Within r2SCAN-L, Sn2GeSi9 (space group P3m1, no. 156) is found to have an E_f of 0.12 eV per atom.
Within DFT (LDA), Al4Se3S2 (space group C2/m, no. 12) (remark: doubtful: it includes the strain energy of another functional's geometry) is found to have an E_f of -0.81 eV per atom.
Within DFT-HSE06, Sn3As2Se6 (space group P-3) is found to have an E_f of -0.23 eV per atom.
Within PET-OMat-S+D3(BJ) (machine-learned potential), MgP2 (space group Pna21, no. 33) is found to have an E_f of -0.33 eV per atom.
Within MS-PBEl, CuGaBr4 (space group I-4, no. 82) (remark: doubtful: it includes the strain energy of another functional's geometry) is found to have an E_f of -0.64 eV per atom.
Within DFT-PBEsol, InB4PAs4 (space group I-4, no. 82) is found to have an E_f of 0.05 eV per atom.
Within DFT (LDA), cubic antiperovskite Mg3NSb is found to have an E_f of -0.78 eV per atom.
Within SevenNet-l3i5 (machine-learned potential), Li3PTe4 (space group I-43m) is found to have an E_f of -0.52 eV per atom.
ordered Ga0.25Al0.75P0.75As0.25 (space group P3m1, no. 156) was studied in DFT-PBEsol, where its E_f equals -0.49 eV per atom.
Within DFT-r2SCAN, FePt2Hg (space group P4/mmm) is found to have an E_f of -0.20 eV per atom.
ordered Zn0.25Hg0.75S0.75Se0.25 (space group R3m, no. 160) was studied in DFT (LDA), where its E_f equals -0.36 eV per atom.
Within r2SCAN+rVV10, ZnNi2Cu3 (space group P6/mmm) is found to have an E_f of 0.15 eV per atom.
ordered Hf1.5Zr0.5BS (space group P3m1, no. 156) was studied in DFT-r2SCAN, where its E_f equals -1.36 eV per atom.
Within DFT-PBEsol, TiCoIrAl (space group Pmmm, no. 47) is found to have an E_f of -0.72 eV per atom.
Within PET-OMat-S (machine-learned potential), SnGe4Si7 (space group P3m1, no. 156) is found to have an E_f of 0.07 eV per atom.
Within r2SCAN+SOC, TaZr2 (space group I4/mmm, no. 139) is found to have an E_f of 0.16 eV per atom.
Within SOGGA, ZrCu3S4 (space group P-43m, no. 215) is found to have an E_f of -0.56 eV per atom.
Within DFT-HSE06, RhCu2Al4 (space group Cmmm, no. 65) (remark: doubtful: it includes the strain energy of another functional's geometry) is found to have an E_f of -0.58 eV per atom.
Mg2Hg3STe4 (space group R3m) was studied in vdW-DF-cx, where its E_f equals -0.43 eV per atom.
Ti2Pt (space group I4/mmm, no. 139) was studied in DFT-PBEsol, where its E_f equals -0.72 eV per atom.
Within DFT-PBEsol, Ni7Ge (space group Fm-3m, no. 225) is found to have an E_f of -0.15 eV per atom.
BaIr2Cu (space group R3m, no. 160) was studied in DFT-HSE06, where its E_f equals -0.13 eV per atom.
Within MACE-MPA-0+D3(BJ) (machine-learned potential), YNbO4 (space group P2/c, no. 13) is found to have an E_f of -3.31 eV per atom.
Experiment gives CoPt (P4/mmm) a formation enthalpy of -26.8 kJ/mol (ordered). Within SevenNet-0 (machine-learned potential), CoPt (space group P4/nmm, no. 129) is found to have an E_f of 0.04 eV per atom.
Within DFT-PBEsol, Bi2GeS (space group I-42d, no. 122) is found to have an E_f of 0.23 eV per atom.
Na3Li3TePo2 (space group Imm2) was studied in optB86b-vdW (remark: doubtful: it includes the strain energy of another functional's geometry), where its E_f equals -0.85 eV per atom.
Within LAK, NaYSSe (space group R3m) is found to have an E_f of -2.05 eV per atom.
Within r2SCAN+D3(BJ), ordered TlGaS0.5Te1.5 (space group P3m1, no. 156) is found to have an E_f of -0.29 eV per atom.
Within DFT-HSE06, Sn3TiS2Se3 (space group P3m1, no. 156) (remark: doubtful: it includes the strain energy of another functional's geometry) is found to have an E_f of -0.44 eV per atom.
Hf2CuB2 (space group Cmmm, no. 65) was studied in DFT-HSE06 (remark: doubtful: it includes the strain energy of another functional's geometry), where its E_f equals -0.66 eV per atom.
Within LAK, Mg2TiRh4In (space group P4/mmm, no. 123) is found to have an E_f of -0.73 eV per atom.
Within r2SCAN+SOC, TiTa2V3C3 (space group P3m1, no. 156) is found to have an E_f of -0.62 eV per atom.